Compound	Symmetry	Method	Result
Ga4Si2TeSe	I-4, tetragonal	HSE06	shear modulus (Hill average) 36.55 GPa; Young's modulus (Hill average) 90.93 GPa; energy of mixing from Ga2SiTe and Ga2SiSe in the I-42d structure 9.337 meV/atom; Poisson's ratio (Hill average) 0.244; longitudinal speed of sound in a polycrystal 4.856 km/s; transverse speed of sound in a polycrystal 2.826 km/s
InGa2AlP2As2	Fmm2	GFN1-xTB (tight binding)	shear modulus (Hill average) 30.57 GPa; Young's modulus (Hill average) 79.70 GPa; Poisson's ratio (Hill average) 0.303; Vickers hardness (empirical estimate) 4.616 GPa; longitudinal speed of sound in a polycrystal 4.949 km/s; transverse speed of sound in a polycrystal 2.629 km/s